{"formula": "Al2MgO4 spinel", "sg": "No. 227", "case": "temperature: 300", "lab value": "thermal conductivity 15.1 W/(m K) (spinel, ceramic)", "xc": "HSE06", "lattice thermal conductivity along the c axis at 300 K (BTE, HSE06) [W/(m·K)]": 36.16}
{"formula": "Al6Cu2Ni", "sg": "No. 139", "xc": "r2SCAN", "calculated energy band gap [eV]": 0.00}
{"formula": "V3N", "sg": "No. 36", "case": "(0 4 1) facet", "xc": "r2SCAN", "γ_surf [J m-2]": 2.55}
{"formula": "HgCu2SiSe4", "sg": "No. 31", "xc": "r2SCAN", "ΔHf [eV atom⁻¹]": -0.35}
{"formula": "La3Mg2N4", "sg": "R-3m", "xc": "PBEsol", "volumetric mass density [g/cm^3]": 6.05, "energy above the convex hull of competing phases [meV/atom]": 9, "total density of states (TDOS) at EF [per eV per atom]": 0.12}
{"formula": "Cd4Sb4AsP3", "sg": "No. 5", "case": "temperature: 600, doping: 19", "xc": "r2SCAN with spin-orbit coupling", "electron inertial (conductivity) effective mass at 600 K for n = 10¹⁹ cm⁻³ [m_0]": 0.69, "power factor S²σ at optimal electron doping at 600 K for a relaxation time of 10 fs [μW/(cm K²)]": 18.9, "doping-optimised n-type power factor along the most favourable axis at 600 K for a 10 fs scattering time [μW/(cm K²)]": 27.0, "hole inertial (conductivity) effective mass at 600 K for p = 10¹⁹ cm⁻³ [m_0]": 0.53, "p-type PF_max (600 K, τ = 10 fs) [μW/(cm K²)]": 12.4, "maximum p-type power factor along the best axis at 600 K (τ = 10 fs) [μW/(cm K²)]": 15.0}
{"formula": "BiLiS2", "sg": "No. 166", "xc": "r2SCAN", "volumetric mass density [g/cm^3]": 5.40, "energy above the convex hull of competing phases [meV/atom]": -5, "cohesive energy (E_coh) [eV atom⁻¹]": 3.29}
{"formula": "Zr2Y2O7", "sg": "No. 2", "xc": "r2SCAN", "bulk modulus B0 [GPa]": 168}
{"formula": "HfOBr2", "sg": "No. 71", "xc": "r2SCAN, of the electrons alone, at long wavelengths", "Δn": 0.249, "refractive index n": 1.975}
{"formula": "Re3H", "sg": "P-3m1", "case": "(0001) surface", "xc": "r2SCAN", "γ_surf [J m-2]": 1.83}
{"formula": "In2Au3Pr", "sg": "No. 194", "case": "wavelength: 633, thickness: 10", "xc": "PBEsol", "minimum plasma energy over polarizations [eV]": 2.60, "ratio of the second-largest to the largest principal plasma energy": 1, "reflectivity at 633 nm [%]": 71, "localised surface plasmon Q factor (−ε1/ε2) for 633 nm light": 0.62, "perceptual lightness L*": 87, "CIE a*": 0.00}
{"formula": "half-Heusler NiZrGe", "xc": "HSE06", "calculated direct band gap [eV]": 1.42}